Crystal  Space group  System  expt.  Functional  Result
monoclinic CdTiSi2O7  C2, monoclinic  -  -  G0W0+BSE  lowest direct exciton binding energy 1.046 eV; lowest bright exciton energy 4.737 eV; energy at which optical absorption first reaches 10 per micrometre 4.925 eV; reflectance (589 nm) 10.42 %; n(589 nm) 1.954
monoclinic CaZrP2O8  C2/m, monoclinic  -  -  HSE06+BSE  lowest direct exciton binding energy 1.055 eV; lowest bright exciton energy 4.772 eV; refractive index at 589 nm including excitonic effects 1.798
orthorhombic Mg3P2O8  Cmce, orthorhombic  -  Mg3P2O8 (farringtonite, P21/c): refractive index 1.559 (at 589 nm, greatest principal value, natural mineral)  HSE06+BSE  lowest direct exciton binding energy 0.903 eV; refractive index at 589 nm including excitonic effects 1.707
monoclinic strontium orthovanadate (Sr3V2O8)  C2, monoclinic  +0.8% biaxial strain in the (001) plane  -  HSE06+BSE  lowest direct exciton binding energy 1.938 eV; lowest bright exciton energy 3.851 eV; refractive index at 589 nm including excitonic effects 1.994
rhombohedral MgB2GeO6  R-3, rhombohedral  +4.5% shear strain between [1-100] and [0001]  -  G0W0+BSE  lowest direct exciton binding energy 0.862 eV; lowest bright exciton energy 6.912 eV; refractive index at 589 nm including excitonic effects 1.796
trigonal SnW2O8  P-3m1, trigonal  -  -  HSE06+BSE  lowest direct exciton binding energy 2.148 eV; lowest bright exciton energy 3.768 eV; refractive index at 589 nm including excitonic effects 1.826
trigonal InPbGaF6  P312, trigonal  -  -  HSE06+BSE  lowest direct exciton binding energy 1.088 eV; lowest bright exciton energy 3.239 eV; energy at which optical absorption first reaches 10 per micrometre 3.110 eV; reflectance (589 nm) 10.63 %; n(589 nm) 1.968
orthorhombic chlorine (Cl)  Cmce, orthorhombic  at 3 GPa  -  G0W0+BSE  lowest direct exciton binding energy 2.122 eV; refractive index at 589 nm including excitonic effects 1.916